Calculated properties

Within r2SCAN shifted to the HSE06 gap, the lithium calcium bromide Li6CaBr8 (Fm-3m) is found to have an energy at which direct absorption first reaches 10 per micrometre of 6.50 eV, a direct absorption coefficient at 589 nm of 0.00 per μm and an ideal solar cell efficiency η (thickness L = 0.5 μm, direct absorption) of 0.0 %.
Within r2SCAN+rVV10 shifted to the HSE06 gap, PtC8H12S4 (P-1) is found to have an energy at which direct absorption first reaches 10 per micrometre of 0.99 eV and an ideal solar cell efficiency η (thickness L = 0.5 μm, direct absorption) of 20.2 %.
Within r2SCAN shifted to the HSE06 gap, SiO2 (Fd-3m) is found to have an energy at which direct absorption first reaches 10 per micrometre of 9.55 eV, a direct absorption coefficient at 589 nm of 0.00 per μm and an ideal solar cell efficiency η (thickness L = 0.5 μm, direct absorption) of 0.0 %.
C26H10F2N4Se2 (P-1) was studied in r2SCAN+rVV10 shifted to the HSE06 gap, where its energy at which direct absorption first reaches 10 per micrometre equals 1.44 eV and its ideal solar cell efficiency η (thickness L = 0.5 μm, direct absorption) equals 21.3 %.
the lead gadolinium aluminum oxide Pb2GdAl3O8 (Pn-3m) was studied in r2SCAN shifted to the HSE06 gap, where its energy at which direct absorption first reaches 10 per micrometre equals 5.04 eV, its direct absorption coefficient at 589 nm equals 0.00 per μm and its ideal solar cell efficiency η (thickness L = 0.5 μm, direct absorption) equals 0.0 %.
Tl2Mg2Mo3O12 (P213) was studied in r2SCAN shifted to the HSE06 gap, where its energy at which direct absorption first reaches 10 per micrometre equals 5.40 eV, its direct absorption coefficient at 589 nm equals 0.00 per μm and its ideal solar cell efficiency η (thickness L = 0.5 μm, direct absorption) equals 0.0 %.
Within r2SCAN+rVV10 shifted to the HSE06 gap, Cs2Pb2SeS2 (C2/m) is found to have an energy at which direct absorption first reaches 10 per micrometre of 2.36 eV and a direct absorption coefficient at 589 nm of 4.0 per μm.
Within r2SCAN shifted to the HSE06 gap + spin-orbit coupling, the cesium cadmium uranium oxide Cs4CdU3O12 (Im-3m) is found to have an energy at which direct absorption first reaches 10 per micrometre of 3.96 eV, a direct absorption coefficient at 589 nm of 0.00 per μm and an ideal solar cell efficiency η (thickness L = 0.5 μm, direct absorption) of 2.0 %.